Calculated properties

Task: estimate the PW91 result for hexagonal ruthenium carbide Ru₂C₃ (P6₃/mmc) (on the lattice of Ru2B3).
Answer: density of states within about 0.2 eV of the Fermi level 0.691 states/eV per atom